Relaxed structures from a DFT study of Mg on Si's site at the C core of the basal 30° Shockley partial in SiC (P63mc)

They can include metastable forms and reference structures, such as a clean host or a free molecule. Learned potentials proposed many of the starting structures, and made any amorphous part.

The defect in the dipole's cell (C448MgSi447, charge +2), relaxed in r2SCAN:
896
Lattice="19.1785 -20.1684 -0.681 18.2296 20.1684 0.7312 0 0 12.3107" pbc="T T T"
C 20.707 -0.312 0.023
Si 20.812 -2.202 0.139
C 15.397 -0.326 0.079
C 17.27 -17.956 0.183
Si 20.842 -17.333 0.198
C 20.895 -5.353 0.244
Si 19.102 -4.729 0.227
C 19.051 -2.833 0.157
C 24.43 -2.801 0.196
Si 15.49 -2.216 0.181
Si 26.202 -2.149 0.216
C 15.553 -15.432 0.277
C 20.89 -15.442 0.251
Si 19.119 -14.808 0.257
C 19.142 -12.913 0.288
C 24.5 -12.918 0.32
Si 15.589 -12.284 0.32
Si 20.928 -12.29 0.292
C 15.593 -10.402 0.32
C 20.932 -10.397 0.303
Si 17.371 -9.77 0.299
Si 22.714 -9.764 0.326
C 12.032 -7.892 0.347
C 17.362 -7.877 0.281
C 22.705 -7.86 0.32
Si 15.582 -7.259 0.292
Si 20.917 -7.246 0.285
C 15.561 -5.373 0.263
Si 13.78 -4.753 0.298
Si 24.469 -4.703 0.284
C 13.737 -2.858 0.255
Si 10.216 -2.349 0.284
C 13.806 -12.901 0.358
C 10.258 -10.392 0.422
C 26.288 -10.398 0.388
Si 12.037 -9.772 0.369
Si 10.25 -7.287 0.407
Si 26.283 -7.217 0.395
C 10.244 -5.414 0.406
C 26.278 -5.3 0.363
Si 28.071 -9.767 0.453
C 28.066 -7.85 0.475
Si 8.468 -4.79 0.49
Si 29.895 -4.702 0.534
C 8.459 -2.9 0.529
C 31.67 -5.344 0.589
C 29.935 -2.795 0.584
C 3.213 -2.849 0.665
Si 4.994 -2.232 0.653
Si 31.753 -2.192 0.673
Mg 8.709 0.257 0.711
C 5.073 -0.338 0.764
C 31.874 -0.293 0.814
Si 3.326 0.31 0.785
Si 35.421 0.324 0.825
Si 30.149 0.356 0.882
C 3.43 2.2 0.884
Si 33.747 2.851 0.949
C 30.202 2.248 1.011
Si 7.092 2.802 0.988
C 7.086 4.708 1.015
Si 5.308 5.345 0.976
Si 7.112 7.864 1.048
C 8.895 2.296 1.084
Si 28.487 2.984 1.139
Si 10.697 5.313 1.14
Si 32.024 5.383 1.061
C 10.693 7.227 1.132
C 28.49 4.83 1.161
Si 26.709 5.43 1.243
C 26.708 7.299 1.232
Si 12.473 7.86 1.21
Si 28.487 7.909 1.169
C 12.466 9.761 1.217
Si 24.924 10.398 1.225
C 24.926 12.276 1.217
Si 12.473 12.924 1.245
C 25 2.255 1.331
C 12.498 4.693 1.264
C 23.182 4.754 1.329
Si 16.076 5.354 1.331
Si 21.4 5.377 1.348
C 16.053 7.25 1.286
C 21.384 7.265 1.312
Si 17.826 7.879 1.306
Si 23.15 7.9 1.287
C 17.817 9.767 1.292
C 23.148 9.775 1.265
Si 14.249 10.393 1.262
Si 19.594 10.4 1.292
C 14.252 12.296 1.28
C 19.601 12.292 1.298
Si 17.826 12.916 1.306
Si 23.153 12.902 1.267
C 17.849 14.806 1.335
C 23.166 14.778 1.299
Si 16.08 15.439 1.332
Si 21.405 15.427 1.335
C 14.342 2.195 1.423
C 19.709 2.217 1.437
Si 12.524 2.797 1.363
Si 17.916 2.84 1.431
Si 23.218 2.872 1.384
C 17.867 4.728 1.362
C 16.126 17.337 1.389
Si 17.921 17.964 1.411
Si 19.807 0.323 1.546
Si 25.068 0.362 1.47
C 17.996 19.86 1.49
C 18.063 -0.32 1.578
C 23.35 -0.297 1.552
Si 14.443 0.306 1.586
C 19.93 -17.958 1.721
Si 18.171 -17.326 1.734
C 16.392 -2.844 1.722
C 21.731 -2.822 1.7
Si 18.148 -2.209 1.683
Si 23.497 -2.187 1.7
C 12.632 -0.343 1.66
C 18.216 -15.438 1.79
Si 16.452 -14.801 1.817
Si 21.795 -14.813 1.801
C 16.471 -12.911 1.85
C 21.818 -12.913 1.83
Si 18.255 -12.288 1.832
C 18.26 -10.4 1.837
Si 20.04 -9.767 1.838
C 14.693 -7.878 1.84
C 20.03 -7.87 1.825
Si 18.247 -7.252 1.814
C 18.225 -5.363 1.777
C 23.581 -5.334 1.824
Si 16.439 -4.737 1.785
Si 21.779 -4.72 1.777
C 27.205 -2.718 1.824
Si 12.814 -2.226 1.78
Si 12.927 -12.27 1.908
Si 23.607 -12.291 1.855
C 12.928 -10.397 1.9
C 23.609 -10.392 1.873
Si 14.704 -9.768 1.861
Si 25.393 -9.761 1.918
C 25.387 -7.846 1.923
Si 12.911 -7.263 1.874
Si 23.596 -7.234 1.864
C 12.889 -5.375 1.853
Si 11.107 -4.755 1.926
Si 27.19 -4.663 1.906
C 11.049 -2.817 1.911
Si 9.363 -9.774 1.97
C 9.36 -7.901 1.952
Si 7.585 -7.279 2.016
Si 28.966 -7.227 2.031
C 7.591 -5.405 2.038
C 28.974 -5.314 2.043
Si 5.827 -4.758 2.103
Si 7.625 -2.24 2.142
Si 29.051 -2.167 2.124
Si 32.583 -4.724 2.15
C 5.854 -2.874 2.166
C 32.63 -2.822 2.211
Si 2.344 -2.209 2.216
Si 34.434 -2.201 2.255
C 2.412 -0.314 2.299
Si 0.664 0.32 2.315
Si 5.995 0.286 2.33
C 7.68 -0.416 2.376
C 29.28 -0.291 2.419
C 34.522 -0.305 2.352
Si 32.777 0.334 2.377
Si 27.646 0.555 2.361
Si 4.348 2.825 2.444
C 6.119 2.183 2.471
C 32.85 2.222 2.482
Si 31.109 2.874 2.547
C 4.393 4.719 2.496
Si 9.779 2.786 2.65
C 31.128 4.754 2.606
Si 8.006 5.325 2.577
C 8.008 7.237 2.595
C 27.625 2.373 2.705
C 9.806 4.698 2.668
Si 29.377 5.428 2.688
C 29.377 7.296 2.701
Si 9.795 7.857 2.663
C 9.788 9.765 2.683
Si 11.57 10.396 2.747
Si 25.854 2.932 2.83
C 25.829 4.794 2.803
Si 13.395 5.337 2.806
Si 24.051 5.403 2.849
C 13.376 7.239 2.765
C 24.044 7.282 2.823
Si 15.154 7.87 2.813
Si 20.491 7.887 2.848
Si 25.816 7.907 2.777
C 15.144 9.764 2.807
C 20.484 9.77 2.83
C 25.815 9.775 2.756
Si 16.925 10.396 2.829
Si 22.259 10.402 2.809
C 11.569 12.307 2.769
C 16.93 12.294 2.84
C 22.264 12.286 2.81
Si 15.153 12.917 2.828
Si 20.492 12.914 2.838
C 11.61 2.157 2.905
C 22.362 2.23 2.944
C 15.193 4.718 2.87
C 20.529 4.736 2.899
Si 18.743 5.364 2.893
C 18.721 7.256 2.852
C 15.176 14.811 2.856
C 20.512 14.8 2.868
Si 18.746 15.436 2.885
C 18.788 17.33 2.942
C 26.076 -0.244 3.041
C 17.04 2.208 2.978
Si 15.239 2.829 2.951
Si 20.574 2.851 2.961
C 15.398 -0.331 3.118
C 20.714 -0.311 3.109
Si 17.146 0.314 3.086
Si 22.454 0.34 3.067
C 19.054 -2.832 3.237
Si 15.486 -2.219 3.244
Si 20.816 -2.201 3.218
C 17.27 -17.956 3.264
Si 20.836 -17.329 3.275
C 20.886 -15.439 3.329
Si 19.116 -14.806 3.335
C 15.56 -5.373 3.337
C 20.896 -5.351 3.323
Si 19.103 -4.728 3.306
C 13.734 -2.861 3.308
C 24.452 -2.786 3.27
Si 26.235 -2.134 3.294
Si 11.773 0.274 3.281
C 15.554 -15.433 3.356
C 13.807 -12.902 3.436
C 19.141 -12.911 3.366
C 24.5 -12.918 3.397
Si 15.589 -12.284 3.396
Si 20.927 -12.288 3.37
C 15.592 -10.402 3.394
C 20.932 -10.396 3.381
Si 12.037 -9.773 3.445
Si 17.37 -9.77 3.376
Si 22.714 -9.763 3.405
C 12.032 -7.894 3.424
C 17.361 -7.877 3.357
C 22.705 -7.86 3.399
Si 15.581 -7.259 3.37
Si 20.917 -7.245 3.363
C 26.282 -5.298 3.437
Si 13.779 -4.754 3.369
Si 24.477 -4.696 3.358
C 10.257 -10.393 3.5
C 26.288 -10.397 3.467
Si 28.071 -9.767 3.531
Si 10.252 -7.287 3.474
Si 26.284 -7.217 3.47
C 10.246 -5.418 3.475
C 28.067 -7.85 3.553
Si 8.473 -4.794 3.577
Si 29.896 -4.71 3.613
C 8.47 -2.929 3.643
Si 10.213 -2.307 3.576
C 31.672 -5.347 3.667
C 3.208 -2.847 3.74
C 29.938 -2.807 3.669
Si 4.985 -2.217 3.724
Si 31.756 -2.193 3.756
C 5.034 -0.324 3.829
C 31.878 -0.295 3.907
Si 3.305 0.316 3.854
Si 8.562 0.27 3.864
Si 35.423 0.323 3.908
Si 30.154 0.362 3.94
C 3.42 2.207 3.959
Si 7.037 2.809 4.043
Si 33.749 2.851 4.028
C 10.203 -0.499 4.147
C 8.814 2.152 4.114
C 30.22 2.243 4.092
C 7.083 4.704 4.09
Si 5.302 5.347 4.051
Si 32.025 5.382 4.138
Si 7.112 7.865 4.126
Si 28.508 2.951 4.204
C 28.489 4.804 4.245
Si 10.705 5.324 4.218
C 10.696 7.234 4.215
Si 28.488 7.909 4.249
C 12.508 4.701 4.339
Si 26.712 5.422 4.32
C 26.71 7.293 4.31
Si 12.476 7.862 4.29
C 12.467 9.763 4.295
C 23.149 9.774 4.343
Si 14.25 10.394 4.339
Si 24.924 10.399 4.302
C 24.926 12.278 4.294
Si 12.474 12.922 4.322
Si 23.154 12.906 4.343
C 25.005 2.27 4.404
Si 12.54 2.808 4.428
C 17.866 4.727 4.439
C 23.184 4.755 4.406
Si 16.075 5.352 4.408
Si 21.401 5.378 4.424
C 16.052 7.249 4.364
C 21.384 7.265 4.389
Si 17.826 7.879 4.384
Si 23.152 7.899 4.363
C 17.817 9.767 4.37
Si 19.594 10.4 4.37
C 14.253 12.296 4.357
C 19.6 12.292 4.376
Si 17.826 12.916 4.384
C 17.849 14.806 4.414
C 23.167 14.786 4.372
Si 16.08 15.438 4.411
Si 21.405 15.43 4.411
Si 25.115 0.397 4.522
C 14.362 2.197 4.495
C 19.708 2.216 4.514
Si 17.914 2.838 4.508
Si 23.217 2.876 4.459
C 16.127 17.336 4.47
Si 17.921 17.964 4.492
C 23.396 -0.291 4.629
Si 19.801 0.323 4.623
C 17.997 19.86 4.574
C 12.843 -0.362 4.724
C 18.047 -0.318 4.654
Si 14.533 0.303 4.65
C 19.931 -17.958 4.801
Si 18.171 -17.326 4.814
C 16.384 -2.841 4.797
C 21.743 -2.817 4.776
Si 18.143 -2.208 4.759
Si 23.513 -2.184 4.775
C 18.216 -15.438 4.869
Si 16.452 -14.801 4.896
Si 21.792 -14.81 4.879
C 16.471 -12.91 4.927
C 21.817 -12.912 4.908
Si 18.255 -12.287 4.91
Si 23.608 -12.294 4.934
C 18.259 -10.4 4.915
Si 14.708 -9.776 4.939
Si 20.039 -9.767 4.916
C 14.705 -7.894 4.918
C 20.029 -7.87 4.903
Si 18.245 -7.252 4.891
Si 23.597 -7.233 4.94
C 12.927 -5.419 4.929
C 18.222 -5.362 4.854
C 23.585 -5.33 4.898
Si 16.435 -4.736 4.861
Si 21.783 -4.718 4.854
C 27.199 -2.731 4.907
Si 12.869 -2.256 4.858
Si 12.926 -12.273 4.986
C 12.928 -10.399 4.977
C 23.61 -10.394 4.951
Si 9.364 -9.771 5.046
Si 25.393 -9.761 4.996
C 9.363 -7.895 5.029
C 25.388 -7.845 5
Si 12.93 -7.285 4.951
Si 11.152 -4.837 4.998
Si 27.187 -4.672 4.983
C 11.165 -3.008 4.989
Si 7.585 -7.281 5.094
Si 28.965 -7.23 5.109
C 7.586 -5.412 5.116
C 28.972 -5.318 5.122
Si 5.825 -4.757 5.178
Si 32.582 -4.725 5.229
C 5.838 -2.87 5.242
Si 7.598 -2.246 5.194
Si 29.027 -2.184 5.187
C 32.63 -2.825 5.292
Si 2.348 -2.208 5.296
Si 34.434 -2.202 5.335
C 7.607 -0.355 5.334
C 2.419 -0.313 5.386
C 29.18 -0.276 5.428
C 34.521 -0.306 5.436
Si 0.667 0.32 5.399
Si 5.919 0.305 5.386
Si 32.777 0.334 5.455
C 6.099 2.191 5.544
Si 4.333 2.834 5.52
C 32.852 2.221 5.564
Si 31.116 2.876 5.623
C 4.388 4.723 5.573
Si 8.006 5.314 5.648
Si 27.62 0.541 5.742
Si 9.799 2.748 5.7
C 9.802 4.663 5.718
C 31.129 4.753 5.685
C 8.011 7.228 5.671
Si 9.795 7.857 5.741
C 27.603 2.336 5.774
Si 29.376 5.419 5.764
C 13.377 7.237 5.844
C 29.376 7.289 5.778
C 9.787 9.764 5.762
C 25.816 9.775 5.833
Si 11.57 10.395 5.825
C 11.569 12.306 5.847
C 10.246 -0.515 5.891
Si 25.829 2.937 5.916
C 25.828 4.792 5.883
Si 13.396 5.334 5.885
Si 24.048 5.404 5.928
C 18.722 7.257 5.929
C 24.044 7.281 5.901
Si 15.154 7.869 5.891
Si 20.491 7.887 5.925
Si 25.817 7.906 5.854
C 15.144 9.763 5.885
C 20.485 9.77 5.907
Si 16.924 10.396 5.907
Si 22.259 10.403 5.886
C 16.93 12.293 5.918
C 22.265 12.289 5.886
Si 15.152 12.916 5.906
Si 20.493 12.915 5.915
C 15.176 14.81 5.935
C 20.513 14.801 5.946
C 11.643 2.159 5.956
C 22.365 2.231 6.019
Si 15.239 2.828 6.03
Si 20.575 2.851 6.037
C 15.194 4.717 5.951
C 20.53 4.736 5.975
Si 18.744 5.364 5.97
Si 18.747 15.436 5.963
C 18.79 17.331 6.022
Si 22.466 0.342 6.14
C 17.041 2.208 6.059
C 15.402 -0.329 6.227
C 20.722 -0.31 6.178
C 26.066 -0.261 6.164
Si 11.872 0.269 6.179
Si 17.148 0.314 6.182
C 17.27 -17.956 6.344
C 19.056 -2.831 6.31
Si 15.493 -2.217 6.333
Si 20.82 -2.2 6.292
Si 20.839 -17.331 6.355
C 15.554 -15.433 6.435
C 20.889 -15.441 6.407
Si 19.118 -14.807 6.413
C 19.142 -12.912 6.444
Si 20.928 -12.289 6.448
C 17.362 -7.878 6.436
Si 15.583 -7.261 6.447
Si 20.918 -7.245 6.44
C 15.564 -5.376 6.417
C 20.898 -5.35 6.398
Si 13.783 -4.757 6.45
Si 19.104 -4.728 6.381
Si 24.475 -4.7 6.438
C 13.746 -2.865 6.405
C 24.45 -2.79 6.352
Si 26.233 -2.168 6.388
C 13.807 -12.904 6.514
C 24.503 -12.926 6.474
Si 15.589 -12.285 6.475
C 15.593 -10.403 6.475
C 20.932 -10.397 6.459
C 26.288 -10.401 6.544
Si 12.037 -9.775 6.524
Si 17.371 -9.771 6.455
Si 22.714 -9.764 6.482
C 12.033 -7.896 6.502
C 22.706 -7.859 6.475
Si 26.283 -7.22 6.549
C 26.28 -5.301 6.516
Si 10.248 -2.323 6.463
C 10.257 -10.395 6.576
Si 28.07 -9.767 6.61
C 28.066 -7.851 6.632
Si 10.252 -7.29 6.56
C 10.248 -5.422 6.557
Si 8.477 -4.791 6.638
C 31.668 -5.344 6.745
Si 29.891 -4.707 6.689
C 8.487 -2.915 6.677
C 29.925 -2.793 6.741
C 3.215 -2.846 6.821
Si 4.995 -2.223 6.806
Si 31.747 -2.197 6.83
Si 8.673 0.253 6.75
C 5.066 -0.33 6.922
Si 3.322 0.313 6.943
C 31.844 -0.295 6.97
Si 35.421 0.324 6.989
Si 30.129 0.378 7.022
C 3.425 2.203 7.04
Si 7.055 2.787 7.109
Si 33.749 2.851 7.108
Si 5.307 5.337 7.127
C 8.856 2.117 7.165
C 30.209 2.247 7.167
C 7.094 4.686 7.164
Si 32.026 5.381 7.218
Si 7.114 7.86 7.203
Si 28.5 2.946 7.3
C 28.479 4.794 7.319
Si 10.7 5.3 7.289
C 10.692 7.217 7.288
Si 28.487 7.907 7.325
C 12.502 4.69 7.417
Si 26.705 5.422 7.402
C 16.054 7.25 7.441
C 26.709 7.291 7.388
Si 12.473 7.857 7.366
Si 23.151 7.898 7.441
C 12.464 9.759 7.373
C 17.817 9.767 7.448
C 23.148 9.773 7.42
Si 14.248 10.392 7.417
Si 19.594 10.4 7.447
Si 24.923 10.397 7.379
C 14.251 12.296 7.435
C 24.925 12.274 7.37
Si 12.471 12.923 7.4
Si 23.155 12.907 7.42
C 24.998 2.268 7.488
Si 12.53 2.793 7.504
Si 23.209 2.877 7.54
C 17.868 4.728 7.517
C 23.182 4.756 7.484
Si 16.078 5.354 7.485
Si 21.398 5.378 7.503
C 21.383 7.265 7.467
Si 17.827 7.879 7.461
C 19.6 12.292 7.453
Si 17.825 12.916 7.462
C 17.848 14.806 7.492
C 23.17 14.788 7.451
Si 16.08 15.438 7.489
Si 21.407 15.43 7.489
C 16.126 17.335 7.549
Si 25.091 0.395 7.641
C 14.348 2.193 7.575
C 19.71 2.217 7.59
Si 17.918 2.841 7.585
Si 17.92 17.964 7.57
C 18.066 -0.32 7.727
C 23.38 -0.293 7.708
Si 14.465 0.301 7.737
Si 19.808 0.323 7.696
C 17.995 19.86 7.655
Si 18.151 -2.209 7.836
C 12.687 -0.356 7.81
C 19.934 -17.959 7.88
Si 18.174 -17.326 7.892
C 18.218 -15.439 7.946
C 18.226 -5.363 7.931
Si 16.441 -4.739 7.938
Si 21.781 -4.719 7.932
C 16.397 -2.845 7.875
C 21.738 -2.818 7.854
Si 12.837 -2.239 7.934
Si 23.506 -2.187 7.857
Si 16.453 -14.801 7.974
Si 21.799 -14.816 7.956
C 16.472 -12.912 8.005
C 21.821 -12.916 7.985
Si 18.256 -12.288 7.987
Si 23.61 -12.297 8.011
C 18.26 -10.401 7.993
C 23.61 -10.396 8.028
Si 14.704 -9.772 8.016
Si 20.04 -9.768 7.994
C 14.696 -7.883 7.995
C 20.031 -7.871 7.98
Si 12.916 -7.27 8.028
Si 18.248 -7.252 7.969
Si 23.596 -7.234 8.018
C 12.899 -5.386 8.007
C 23.582 -5.332 7.977
C 27.191 -2.739 7.992
Si 12.926 -12.274 8.062
C 12.927 -10.401 8.055
Si 9.363 -9.777 8.123
Si 25.393 -9.763 8.073
C 9.361 -7.905 8.106
C 25.387 -7.847 8.078
Si 11.12 -4.774 8.073
Si 27.184 -4.678 8.065
C 11.081 -2.857 8.06
Si 7.586 -7.285 8.167
Si 28.965 -7.229 8.187
C 7.594 -5.414 8.186
C 28.972 -5.315 8.2
Si 5.836 -4.757 8.254
Si 32.58 -4.723 8.306
C 5.875 -2.864 8.315
Si 7.665 -2.269 8.255
Si 29.016 -2.185 8.272
C 7.831 -0.376 8.336
C 32.623 -2.82 8.367
Si 2.347 -2.21 8.371
Si 34.429 -2.202 8.412
Si 6.035 0.284 8.441
C 2.422 -0.315 8.461
C 29.15 -0.271 8.505
C 34.505 -0.304 8.509
Si 0.669 0.32 8.476
Si 32.756 0.337 8.534
C 6.134 2.17 8.618
C 32.844 2.222 8.64
Si 4.353 2.817 8.596
Si 31.107 2.876 8.711
C 4.399 4.711 8.651
Si 8.005 5.307 8.728
C 8.01 7.223 8.748
Si 9.79 2.727 8.794
C 9.797 4.647 8.795
C 31.125 4.753 8.761
Si 29.372 5.418 8.844
Si 9.794 7.853 8.814
C 9.786 9.761 8.838
Si 27.603 0.542 8.911
C 27.592 2.337 8.864
C 13.378 7.236 8.919
C 29.374 7.288 8.852
Si 25.815 7.906 8.933
C 25.815 9.774 8.91
Si 11.569 10.394 8.902
C 11.568 12.305 8.925
C 11.622 2.138 9.044
Si 25.819 2.937 9.007
C 15.195 4.717 9.024
C 25.824 4.792 8.963
Si 13.398 5.334 8.958
Si 18.742 5.364 9.049
Si 24.045 5.405 9.008
C 18.721 7.257 9.008
C 24.042 7.282 8.979
Si 15.154 7.87 8.968
Si 20.49 7.887 9.004
C 15.143 9.764 8.962
C 20.484 9.77 8.985
Si 16.924 10.396 8.984
Si 22.259 10.402 8.963
C 16.929 12.294 8.996
C 22.264 12.287 8.962
Si 15.151 12.916 8.983
Si 20.492 12.914 8.992
C 15.173 14.812 9.012
C 20.513 14.8 9.022
Si 18.747 15.436 9.04
C 17.043 2.208 9.133
C 22.358 2.232 9.097
Si 15.242 2.829 9.104
Si 20.571 2.852 9.116
C 20.528 4.737 9.054
C 18.791 17.33 9.098
C 26.037 -0.266 9.237
Si 17.156 0.313 9.241
Si 22.445 0.34 9.221
C 15.413 -0.333 9.274
C 20.707 -0.311 9.254
C 17.269 -17.956 9.418
Si 20.847 -17.334 9.432
C 19.052 -2.832 9.391
C 24.443 -2.793 9.432
Si 15.496 -2.221 9.4
Si 20.814 -2.2 9.372
Si 11.831 0.258 9.385
C 15.553 -15.432 9.51
C 20.893 -15.444 9.484
Si 19.121 -14.809 9.491
C 19.143 -12.913 9.522
Si 20.93 -12.291 9.525
C 20.933 -10.398 9.536
Si 17.371 -9.771 9.531
C 17.363 -7.879 9.513
Si 15.584 -7.261 9.524
Si 20.917 -7.246 9.518
C 15.565 -5.376 9.492
C 20.896 -5.352 9.476
Si 13.785 -4.76 9.524
Si 19.103 -4.729 9.46
Si 24.472 -4.702 9.518
C 13.748 -2.869 9.465
Si 26.224 -2.165 9.473
C 13.807 -12.902 9.591
C 24.503 -12.926 9.553
Si 15.589 -12.285 9.551
C 15.593 -10.404 9.55
C 26.288 -10.401 9.621
Si 12.039 -9.776 9.6
Si 22.714 -9.765 9.559
C 12.036 -7.898 9.579
C 22.705 -7.861 9.553
Si 10.255 -7.297 9.629
Si 26.282 -7.22 9.628
C 10.253 -5.43 9.628
C 26.278 -5.303 9.596
C 10.257 -10.393 9.654
Si 28.071 -9.769 9.686
C 28.066 -7.852 9.709
Si 8.478 -4.817 9.72
Si 10.237 -2.361 9.678
C 31.666 -5.342 9.822
Si 29.889 -4.7 9.77
C 8.485 -2.955 9.768
C 29.919 -2.784 9.822
C 3.216 -2.848 9.891
Si 4.999 -2.233 9.873
Si 31.74 -2.192 9.909
C 5.1 -0.338 9.963
Si 8.631 0.243 9.96
Si 3.336 0.312 10.007
C 31.828 -0.29 10.051
Si 35.42 0.324 10.061
Si 30.101 0.381 10.143
C 3.441 2.199 10.118
C 10.274 -0.549 10.192
C 30.197 2.254 10.248
Si 7.054 2.789 10.201
Si 33.747 2.852 10.184
C 7.092 4.687 10.246
Si 5.309 5.337 10.208
C 8.834 2.117 10.269
Si 32.025 5.382 10.295
Si 7.114 7.86 10.281
Si 28.48 2.952 10.402
C 28.48 4.805 10.395
Si 10.704 5.31 10.36
C 10.695 7.224 10.359
Si 12.474 7.858 10.441
Si 28.486 7.909 10.401
C 24.927 12.276 10.448
C 12.507 4.695 10.487
Si 26.705 5.426 10.482
C 16.052 7.248 10.519
C 21.383 7.266 10.545
C 26.708 7.295 10.466
Si 17.826 7.879 10.539
Si 23.15 7.9 10.519
C 12.466 9.76 10.45
C 17.817 9.767 10.525
C 23.148 9.775 10.497
Si 14.248 10.393 10.495
Si 19.594 10.4 10.525
Si 24.924 10.399 10.457
C 14.25 12.297 10.513
C 19.601 12.292 10.531
Si 12.471 12.924 10.478
Si 17.825 12.916 10.539
Si 23.155 12.903 10.495
C 23.169 14.782 10.521
C 14.364 2.197 10.648
C 24.987 2.26 10.566
Si 12.541 2.805 10.575
Si 23.208 2.875 10.618
C 17.865 4.727 10.595
C 23.179 4.756 10.562
Si 16.075 5.352 10.564
Si 21.398 5.378 10.581
C 17.849 14.806 10.569
Si 16.08 15.439 10.566
Si 21.407 15.428 10.564
C 16.127 17.336 10.623
Si 17.921 17.964 10.646
Si 25.067 0.375 10.721
C 19.707 2.216 10.67
Si 17.914 2.839 10.664
C 17.996 19.859 10.728
C 18.046 -0.319 10.811
C 23.348 -0.293 10.77
Si 14.553 0.307 10.804
Si 19.798 0.322 10.777
C 21.731 -2.822 10.931
Si 18.143 -2.208 10.916
Si 23.495 -2.184 10.933
C 12.864 -0.361 10.864
C 19.936 -17.961 10.954
Si 18.174 -17.328 10.967
C 18.218 -15.439 11.023
Si 21.798 -14.815 11.035
Si 18.246 -7.252 11.047
C 18.222 -5.362 11.01
Si 16.435 -4.736 11.018
Si 21.779 -4.721 11.01
C 16.384 -2.841 10.956
Si 12.879 -2.26 11.008
Si 16.453 -14.801 11.051
C 16.471 -12.911 11.083
C 21.82 -12.915 11.063
Si 12.927 -12.27 11.14
Si 18.256 -12.288 11.065
Si 23.609 -12.294 11.089
C 12.929 -10.397 11.133
C 18.26 -10.4 11.07
C 23.61 -10.394 11.105
Si 14.71 -9.776 11.094
Si 20.04 -9.768 11.071
C 14.707 -7.894 11.073
C 20.029 -7.87 11.058
Si 12.932 -7.289 11.106
Si 23.595 -7.235 11.096
C 12.93 -5.422 11.086
C 23.58 -5.336 11.054
Si 27.185 -4.672 11.144
C 11.171 -3.022 11.129
C 27.19 -2.737 11.067
Si 9.365 -9.772 11.202
Si 25.393 -9.762 11.151
C 9.364 -7.895 11.186
C 25.386 -7.847 11.156
Si 7.586 -7.284 11.25
Si 11.155 -4.854 11.155
Si 28.965 -7.228 11.264
C 7.587 -5.413 11.27
C 28.972 -5.315 11.278
Si 5.817 -4.776 11.335
Si 7.589 -2.316 11.307
C 7.584 -0.479 11.279
Si 32.581 -4.722 11.383
C 5.827 -2.9 11.395
C 32.627 -2.821 11.44
Si 2.353 -2.211 11.448
Si 29.015 -2.158 11.363
Si 34.431 -2.201 11.486
C 2.435 -0.315 11.531
Si 0.675 0.318 11.547
C 29.141 -0.255 11.629
C 34.513 -0.304 11.579
Si 5.959 0.298 11.568
Si 32.767 0.338 11.606
C 6.137 2.176 11.714
C 32.845 2.224 11.714
Si 4.356 2.824 11.685
C 4.398 4.715 11.731
C 10.361 -0.61 11.757
Si 31.105 2.877 11.788
C 31.126 4.756 11.838
Si 8.008 5.315 11.809
C 8.01 7.23 11.826
C 27.585 2.376 11.936
Si 9.798 2.765 11.898
C 9.809 4.681 11.863
Si 29.375 5.429 11.917
C 29.377 7.297 11.928
Si 9.795 7.853 11.892
C 9.788 9.762 11.915
C 25.82 4.8 12.039
Si 13.392 5.331 12.04
C 13.374 7.235 11.998
Si 15.153 7.869 12.046
Si 25.815 7.909 12.01
C 15.143 9.763 12.04
C 25.816 9.778 11.988
Si 11.57 10.395 11.979
Si 22.259 10.402 12.041
C 11.568 12.306 12.003
C 22.265 12.288 12.04
C 11.644 2.171 12.109
Si 25.829 2.94 12.071
C 15.191 4.717 12.107
C 20.528 4.737 12.132
Si 18.743 5.364 12.126
Si 24.045 5.407 12.085
C 18.721 7.257 12.085
C 24.041 7.285 12.056
Si 20.491 7.887 12.081
C 20.485 9.77 12.063
Si 16.924 10.396 12.062
C 16.929 12.293 12.073
Si 15.152 12.917 12.061
Si 20.493 12.914 12.07
C 15.175 14.811 12.089
C 20.514 14.8 12.1
Si 18.748 15.436 12.117
C 25.945 -0.285 12.242
C 17.038 2.208 12.216
C 22.359 2.23 12.178
Si 15.236 2.829 12.187
Si 20.573 2.851 12.194
C 18.794 17.331 12.174
Si 11.882 0.301 12.309
Si 17.148 0.315 12.342
Si 22.445 0.338 12.294
Si 27.58 0.559 12.292
